DFT results

When S substituting for O (next to 1 Te) in Bi6TeO12 in R-3 (1 in 24) is calculated with DFT-r2SCAN, the calculated widest gap near the Fermi level is 2.536 eV and the calculated gap between filled and empty levels is 2.536 eV.
We ran DFT-HSE06 on Cd2Zn5Te7 in P1 and found that its calculated widest gap near the Fermi level is 1.926 eV and its calculated gap between filled and empty levels is 1.926 eV.